DFT results

1. tetragonal CaSrAs (I4/mmm): r2SCANh cell volume per atom 30.0 A^3/atom